Simulation summary

Compound  Case  Functional  Remark  log₁₀ of the equilibrium fractional surface coverage of the undissociated molecule at 400 °C, reactions excluded
amorphous Al2O3 with 7.2 OH per nm²  MoO2Cl2 adsorbed on a full inhibitor layer of (diethylamino)trimethylsilane (bound by SiMe3(NEt2) + H* → SiC3H9* + C4H11N; 2.7 per nm²), 1.11 nm² cell, gas at 10 Pa  transition-state theory on optB88-vdW//r2SCAN+rVV10  not checked against measurements; one patch of a glass that a learned potential made; the slab has a lower form; with estimated vibrations  -9.4